When ScNiP in P-6m2 is calculated with r²SCAN, the planar-surface α<sub>s</sub> is 51 %, the localised surface plasmon Q factor (−ε<sub>1</sub>/ε<sub>2</sub>) for 633 nm light is 0.10 and the R at 633 nm is 52 %.
We ran r²SCAN on SrLuPt2P2 in P-3m1 and found that its planar-surface α<sub>s</sub> is 48 %, its localised surface plasmon Q factor (−ε<sub>1</sub>/ε<sub>2</sub>) for 532 nm light is 0.09, its R at 532 nm is 42 %, its daylight transmittance at a film thickness of 10 nm is 49 %, its reflectance contrast between polarisations at 532 nm is 28 points and its second-highest principal plasma energy divided by the highest is 1.
When Mg<sub>5</sub>Ga<sub>3</sub> in C2/m is calculated with r²SCAN, the planar-surface α<sub>s</sub> is 20 %, the localised surface plasmon Q factor (−ε<sub>1</sub>/ε<sub>2</sub>) for 633 nm light is 1.02, the R at 633 nm is 78 %, the daylight transmittance at a film thickness of 10 nm is 16 %, the reflectance contrast between polarisations at 633 nm is 2 points and the second-highest principal plasma energy divided by the highest is 0.84.
When Mg<sub>2</sub>AuAl<sub>3</sub> in R-3m is calculated with r²SCAN, the planar-surface α<sub>s</sub> is 19 %, the localised surface plasmon Q factor (−ε<sub>1</sub>/ε<sub>2</sub>) for 300 nm light is 1.85, the R at 300 nm is 76 %, the daylight transmittance at a film thickness of 10 nm is 20 %, the reflectance contrast between polarisations at 300 nm is 5 points and the second-highest principal plasma energy divided by the highest is 1.
When CaScNi<sub>2</sub>As<sub>2</sub> in P6<sub>3</sub>/mmc is calculated with r²SCAN, the planar-surface α<sub>s</sub> is 57 %, the localised surface plasmon Q factor (−ε<sub>1</sub>/ε<sub>2</sub>) for 633 nm light is 0.00, the R at 633 nm is 40 %, the daylight transmittance at a film thickness of 10 nm is 32 %, the reflectance contrast between polarisations at 633 nm is 10 points and the ⟨ε<sub>2</sub>^inter⟩ (λ = 800–2500 nm) is 8.0.
We ran r²SCAN on Ti<sub>7</sub>Fe<sub>16</sub>AlSi<sub>8</sub> in Fm-3m and found that its planar-surface α<sub>s</sub> is 49 %, its localised surface plasmon Q factor (−ε<sub>1</sub>/ε<sub>2</sub>) for 633 nm light is 0.00, its R at 633 nm is 50 %, its reflectance contrast between polarisations at 633 nm is 0 points and its second-highest principal plasma energy divided by the highest is 1.
When L12 YAl3 in Pm-3m is calculated with r²SCAN, the planar-surface α<sub>s</sub> is 40 %, the localised surface plasmon Q factor (−ε<sub>1</sub>/ε<sub>2</sub>) for 532 nm light is 0.05, the R at 532 nm is 64 % and the daylight transmittance at a film thickness of 10 nm is 11 %.
When CsCl-type CaPd is calculated with r²SCAN, the planar-surface α<sub>s</sub> is 31 %, the localised surface plasmon Q factor (−ε<sub>1</sub>/ε<sub>2</sub>) for 532 nm light is 1.14, the R at 532 nm is 64 %, the daylight transmittance at a film thickness of 10 nm is 50 % and the reflectance contrast between polarisations at 532 nm is 0 points.
We ran r²SCAN on Y<sub>2</sub>Pt<sub>2</sub>In in P4/mbm and found that its planar-surface α<sub>s</sub> is 40 %, its localised surface plasmon Q factor (−ε<sub>1</sub>/ε<sub>2</sub>) for 633 nm light is 0.03, its R at 633 nm is 52 % and its daylight transmittance at a film thickness of 10 nm is 28 %.
When Hf<sub>2</sub>NiBeSi<sub>2</sub> in P-6m2 is calculated with r²SCAN, the planar-surface α<sub>s</sub> is 48 %, the localised surface plasmon Q factor (−ε<sub>1</sub>/ε<sub>2</sub>) for 633 nm light is 0.00 and the R at 633 nm is 42 %.
When ThSnAs in P4/nmm is calculated with r²SCAN+rVV10, the planar-surface α<sub>s</sub> is 44 %, the localised surface plasmon Q factor (−ε<sub>1</sub>/ε<sub>2</sub>) for 1550 nm light is 1.34, the R at 1550 nm is 84 %, the daylight transmittance at a film thickness of 10 nm is 24 %, the reflectance contrast between polarisations at 1550 nm is 7 points and the second-highest principal plasma energy divided by the highest is 1.
We ran r²SCAN on NiAs-type TiAs and found that its planar-surface α<sub>s</sub> is 51 %, its localised surface plasmon Q factor (−ε<sub>1</sub>/ε<sub>2</sub>) for 800 nm light is 0.00, its R at 800 nm is 45 % and its daylight transmittance at a film thickness of 10 nm is 29 %.
When Ta<sub>2</sub>Se in P4/nmm is calculated with r²SCAN+rVV10, the planar-surface α<sub>s</sub> is 45 %, the localised surface plasmon Q factor (−ε<sub>1</sub>/ε<sub>2</sub>) for 633 nm light is 0.14, the R at 633 nm is 54 %, the daylight transmittance at a film thickness of 10 nm is 32 %, the reflectance contrast between polarisations at 633 nm is 10 points and the second-highest principal plasma energy divided by the highest is 1.
When ThCu2Sn2 in P4/nmm is calculated with r²SCAN, the planar-surface α<sub>s</sub> is 41 %, the localised surface plasmon Q factor (−ε<sub>1</sub>/ε<sub>2</sub>) for 532 nm light is 0.09, the R at 532 nm is 56 % and the daylight transmittance at a film thickness of 10 nm is 20 %.
When ZrTe<sub>3</sub> in P2<sub>1</sub>/m is calculated with r²SCAN+rVV10, the planar-surface α<sub>s</sub> is 57 %, the localised surface plasmon Q factor (−ε<sub>1</sub>/ε<sub>2</sub>) for 633 nm light is 0.00, the R at 633 nm is 40 %, the daylight transmittance at a film thickness of 10 nm is 47 %, the reflectance contrast between polarisations at 633 nm is 29 points and the ⟨ε<sub>2</sub>^inter⟩ (λ = 800–2500 nm) is 15.1.
When LuPt in Pm-3m is calculated with r²SCAN, the planar-surface α<sub>s</sub> is 32 %, the localised surface plasmon Q factor (−ε<sub>1</sub>/ε<sub>2</sub>) for 633 nm light is 1.19, the R at 633 nm is 68 % and the daylight transmittance at a film thickness of 10 nm is 51 %.